Q: What does MACE-MPA-0 (machine-learned potential) give for Ca2C3 (space group Pnnm)?
A: The minimum optical phonon frequency ω_min at the Γ point (imaginary modes negative) is -57.75 cm-1.

Q: What does PBEsol give for Pd2Te (space group P63/mmc)?
A: The V/N is 18.9 Å3/atom.